Calculated properties

According to PBE0, InGaAl2N4 (R3m) (under biaxial strain of -3.6% in the (0001) plane) has a calculated minimum direct band gap of 2.672 eV. At the r2SCAN level, bismuth oxysulphide (Bi2O2S) (Fmmm) shows a highest zone-center phonon frequency of the computed cell of 507.1 cm⁻¹. At the SevenNet-l3i5 (machine-learned potential) level, In3Ga3As2Sb4 (P3m1) (on the lattice of In3Al3As2Sb4) (remark: without LO-TO splitting) shows a maximum zone-center phonon frequency (no LO-TO splitting) of 201 cm⁻¹. According to HISS, ordered Al0.25In0.75Te (I422) (remark: doubtful: the cell and its end members may not have kept one structure) has an InTe–AlTe mixing energy (I4/mcm endmembers as reference) of 98.98 meV per atom.